First-principles data

With PET-MAD-S 1.6+D3(BJ) (machine-learned potential), we obtain for AlInSrTe4 (No. 125) a polycrystalline shear modulus in the Voigt-Reuss-Hill approximation of 15.94 GPa, a polycrystalline Young's modulus (Hill) of 39.92 GPa, a C11 of 42.32 GPa, a C12 of 19.73 GPa, a C13 of 14.37 GPa and a C33 of 61.55 GPa. Calculations on Ba2PtPdGa6 (R-3m) with r2SCAN+rVV10+SOC yield a DOS within ~0.4 eV of EF of 0.262 states/eV per atom. With PET-MAD-S 1.6 (machine-learned potential), we obtain for PdTiSi (No. 189) an atomic volume of 14.7 Å³ per atom. Calculations on a (001)-oriented film of Ni3Pt4Ta2 (thickness t ≈ 8 Å (ordered-cell indices), Cu substitution at the outermost Ni sites) with v2-sregTM yield a calculated band gap of 0.00 eV. Calculations on neutral V_Te in Mn3Cs2Te4 (No. 72) (36-atom simulation cell) with DFT (r2SCAN) (remark: not the ground state) yield a net μ_spin per cell of 60 Bohr magnetons and a maximum spin magnetic moment on a single atom of 4.664 Bohr magnetons. Calculations on AgHfSc (No. 62) with DFT (PBEsol) yield a lowest zone-center optical phonon frequency (negative if imaginary) of 51.67 cm-1. Calculations on TiNbCo2Pt2Al2 (C222) with PBEsol+DMFT yield a calculated band gap of 0.00 eV. Calculations on Mn3Al10 (P63/mmc) with DFT (r2SCAN) yield a DOS within ~0.4 eV of EF of 0.386 states/eV per atom, a spin polarization around the Fermi energy of -14.18 % and a maximum spin magnetic moment on a single atom of 2.086 Bohr magnetons. Calculations on neutral V_Mo (next to 2 S, 2 Se and 2 Te) in Mo3S3Se2Te (No. 1) (36-atom simulation cell) with r2SCAN+D3(BJ) yield an average outward relaxation of the first-neighbor shell around the defect of -0.040 Å and a largest atomic shift in the host crystal of 0.174 Å. With DFT (PBEsol), we obtain for In3Hg2Ag3Te8 (No. 81) an atomic volume of 33.4 Å³ per atom. With DFT (r2SCAN), we obtain for Zn2AuMg (No. 119) a cell length a of 4.068 Å, a unit-cell parameter c of 7.676 Å, a calculated density of 9.204 g cm⁻³, a mean nearest-neighbour distance of 2.796 Å and a min. internuclear distance of 2.796 Å. With PBEsol+D3(BJ), we obtain for a Bi2Ba2O2Te3(0 1 0) slab (No. 12) (8.7 Å thick) (remark: doubtful: it includes the strain energy of another functional's geometry) a surface energy per unit area of 0.73 J m-2. With HISS, we obtain for a (101) film of RbIF (about 8 Å thick (on the ordered crystal's own axes), with K for the outermost Rb) an ionization potential of 5.50 eV. With DFT (LDA), we obtain for neutral V_Ir in IrFeO4 (No. 109) (relative to the pure elements, supercell of 24 atoms) (remark: doubtful: it includes the strain energy of another functional's geometry) a formation energy E_f of 5.11 eV. Calculations on NdRbS2 (No. 166) with MGGAC yield a magnetization M of 0.75 μ_B/atom. With DFT (PBEsol), we obtain for Pb substituting for Al (next to 6 Al and 6 Mn) in MnAl2 (Cmcm) (1 in 24) (remark: not the ground state) a substitution energy of 2.29 eV. With DFT (PBEsol), we obtain for Cs2Rb2Ag2PAs (Pm) an atomic volume of 32.7 Å³ per atom. Calculations on Mo_V (site 2 of 3) in V3Ba2O9 (No. 4) (site fraction 1/6) with DFT (PBEsol) yield a substitution energy of 1.68 eV. With DFT (r2SCAN), we obtain for a Cu2Nb(11-20) slab (No. 191) (10.6 Å thick) a work function of 4.78 eV. With hybrid DFT (HSE06), we obtain for a beta-sodium azide(10-10) slab (6.3 Å thick) an ionization potential of 5.94 eV. With DFT (LDA), we obtain for WSSe (No. 58) (remark: doubtful: it includes the strain energy of another functional's geometry) a ΔEf of -0.81 eV atom⁻¹. Calculations on Bi_Ta in VWTa2S8 (No. 187) (site fraction 1/6) with PBEsol+DMFT yield a largest persistent d-electron local moment in the paramagnet of 0.584 Bohr magnetons and a largest instantaneous d-shell magnetic moment of 1.843 Bohr magnetons. Calculations on neutral V_O in Y4O (No. 221) (35-atom simulation cell) with DFT (PBEsol) yield a DOS within ~0.4 eV of EF of 1.109 states/eV per atom. With DFT (r2SCAN), we obtain for the (100) surface of SrMoO4 (Cmcm) (11.4 Å film) a surface energy per unit area of 0.29 J m-2. Calculations on neutral V_Zn in barium zinc oxide (No. 63) (32-atom simulation cell) with r2SCAN+D3(BJ)-ATM yield a net μ_spin per cell of 2 Bohr magnetons and a maximum spin magnetic moment on a single atom of 0.257 Bohr magnetons. Calculations on a BiKO2(1 0 0) slab (No. 15) (15.9 Å thick) with DFT (r2SCAN) yield a surface energy per unit area of 0.51 J m-2. Calculations on a neutral Mo vacancy (next to 12 Al) in Mo2CuAl9 (P312) (36-atom cell) with v2-sregTM yield a DOS within ~0.4 eV of EF of 0.463 states/eV per atom. With DFT (r2SCAN), we obtain for Sc4BiTeS2 (Pmmm) a DOS within ~0.4 eV of EF of 0.612 states/eV per atom. With hybrid DFT (HSE06), we obtain for neutral V_Sc in ZrScLa2As4 (No. 10) (relative to the pure elements, supercell of 32 atoms) (remark: doubtful: it includes the strain energy of another functional's geometry) a formation energy E_f of 4.96 eV. Calculations on a beryllium diphosphide(0 0 1) slab (No. 92) (4.2 Å thick) with DFT (LDA) (remark: doubtful: it includes the strain energy of another functional's geometry) yield a surface energy per unit area of 0.97 J m-2. With r2SCAN+rVV10, we obtain for a famatinite-type In0.25Ga0.75N(1 0 0) slab (11.6 Å thick) an ionization potential of 4.53 eV. Calculations on LaBaTe2 (No. 123) with DFT (PBEsol) yield a DOS within ~0.4 eV of EF of 0.562 states/eV per atom.